Calculated properties

trigonal SnTiPtSe6 [#162] by r2SCAN+D3(BJ) -> formation energy -0.71 eV per atom